{"compound": "Si-terminated CoSi2(111) slab carrying adsorbed Co(CH3N(CH2)CH2CH2N(CH3)CH3)", "method": "optB88-vdW//rev-vdW-DF2", "remark": "the same calculation in rev-vdW-DF2 missed its lab check", "formation energy (against Co(s), CH4(g), NH3(g) and H2(g)) [eV]": 4.15}
{"compound": "gallium(III) nitride (GaN)", "system": "Cr_i diffusion, path: the lowest for long-range travel within one plane, charge +3", "method": "HSE06", "remark": "not checked against measurements", "migration barrier [eV]": 2.21, "migration volume (positive if pressure raises the barrier) [Å³]": 6.1}
{"compound": "H-covered 4H-SiC(11-20)", "system": "reaction NH2(g) + H* → NH3(g) (abstraction by a radical) at a surface Si atom, 1.07 nm² simulation cell", "method": "HSE06-D3(BJ)//r2SCAN+rVV10", "remark": "not checked against measurements", "adsorption energy before reaction (negative if bound) [eV]": -0.20, "reaction energy (from the separated reactants to the separated products) [eV]": -0.92, "reaction energy (from the separated reactants to the adsorbed products, before desorption) [eV]": -1.15, "desorption energy of the gaseous product [eV]": 0.23}
{"compound": "δ-ZnCl2 cut to expose its (100) plane", "system": "reaction Zn* + Cl* + H(Me2amd)(g) → Zn(Me2amd)* + HCl(g) (Me2amd = N,N'-dimethylacetamidinate) at a top Zn atom (originally bonded to 4 Cl), in-plane supercell area: 1.82 nm2", "method": "RPBE//r2SCAN+rVV10", "remark": "not checked against measurements", "reaction energy of the ligand's uptake [eV]": 1.02}
{"compound": "Al0.75Sc0.25N with 18.8% cation-site Hf doping compensated by 6.25% cation-site vacancies in the layered-hexagonal (h-BN-type) phase, layers held planar", "system": "fully relaxed, single Al24Sc12Hf9N48 SQS", "method": "r2SCAN", "remark": "the same calculation in HSE06 missed its lab check", "calculated band gap (counting any defect levels) [eV]": 1.95}
{"compound": "amorphous In-Ga-Zn-O (In:Ga:Zn = 3:1:2)", "system": "In atom (neighbours O at 2.14, 2.15, 2.20, 2.25 and 2.26 Å; H at 1.78 Å; nearest metal Zn at 3.00 Å; 1.78 Å from the defect) at interstitial H (charge -1; as H on metal; nearest metals In at 1.8 Å, Ga at 2.2 Å, Zn at 2.3 Å, In at 3.1 Å and In at 3.3 Å)", "method": "r2SCAN ΔSCF", "remark": "not checked against measurements; a learned potential made the glass; usually not the lowest form at this charge; without the cell's charged background, about 0.2 eV higher per unit of positive charge", "core-level In 3d binding-energy shift (relative to its element's mean in the defect-free film) [eV]": -0.45}
{"compound": "a-SiO2 with a surface OH coverage of 4.1 per nm²", "system": "H2 adsorbed on a full inhibitor layer of trimethoxy(phenyl)silane (bound by SiPh(OMe)3 + H* → SiC8H11O2* + CH4O; 2.1 per nm²), at a gas pressure of 10 Pa, in a 1.45 nm² simulation cell", "method": "transition-state theory on ωB97M-V//r2SCAN+rVV10", "remark": "r2SCAN+rVV10 missed its lab check on layers' densities and losses; one patch of a glass that a learned potential made; the slab has a lower form", "log10 of the equilibrium fractional coverage by the intact molecule, ignoring reactions (250 °C)": -7.1}
{"compound": "bare Ru(0001)", "system": "Mo atom (in F5Mo; bonded to 5 F, and to Ru of the surface) of the adsorbed product of the step MoF6 → MoF5* + F*, coverage 0.99 per nm²", "method": "r2SCAN+rVV10", "remark": "the product may have lower forms", "shortest bond length Mo-F [Å]": 1.84, "longest bond length Mo-F [Å]": 2.11, "bond length Mo-Ru (to the surface) [Å]": 2.22, "height above the adsorbate-free surface's top heavy atom [Å]": 2.2}
{"compound": "elementary step N2_ads → 2 N_ads at the Al-terminated RuAl(100) surface", "method": "harmonic transition-state theory on rev-vdW-DF2", "remark": "this method missed its lab check on barriers", "log10 of the forward rate constant in s⁻¹ (200 °C)": 2.7, "log10 of the forward rate constant in s⁻¹ (300 °C)": 4.6, "log10 of the forward rate constant in s⁻¹ (400 °C)": 5.9, "log10 of the backward rate constant in s⁻¹ (300 °C, per site at unit coverages)": -0.9, "log10 of the reaction probability per collision from the gas (300 °C)": -6.5}
{"compound": "Si0.5Ge0.5(100)-(2×1), with one F on each dimer atom", "system": "etch step F(g) → F (on its neighbour Ge), with none of the surface's bonds parted (the first reaction of F• near the Ge-Ge back bond of (*Ge)GeF3; once the site has reacted with 2 F2), 1.22 nm² cell", "method": "HSE06-D3(BJ)//r2SCAN+rVV10", "remark": "not checked against measurements; its electronic state is in doubt; one random arrangement of the alloy; the product is barely a minimum", "reaction energy (from the separated reactants to the product) [eV]": -2.36}
{"compound": "gas-phase dissociation SnCl2(NMe3)⁺ → SnCl(NMe3) + Cl⁺", "method": "ωB97M-V//ωB97X-D3(BJ)", "remark": "not checked against measurements", "dissociation energy at 0 K [eV]": 8.83}
{"compound": "(Zn, Ge)-codoped w-AlN with Zn on 16.7% and Ge on 16.7% of cation sites", "system": "zero external stress, random alloy modelled by one Al32Zn8Ge8N48 SQS, no domain walls", "method": "HSE06", "remark": "the same calculation in r2SCAN+rVV10 missed its lab check", "piezoelectric constant d33 [pm/V]": 4.0, "piezoelectric constant d31 [pm/V]": -1.8, "piezoelectric constant d15 [pm/V]": -3.0, "piezoelectric constant d33,f of a clamped film (along c) [pm/V]": 2.98}